| crystal | space group | functional | result |
|---|---|---|---|
| rhombohedral AlSnBa2 | R3m, no. 160 | r2SCAN meta-GGA | ΔHf -0.5 eV atom⁻¹ |
| hexagonal RuZr6TeSe | P-6, no. 174 | r²SCAN-L | average DOS within approximately ±0.2 eV of the Fermi level 0.777 states/eV per atom |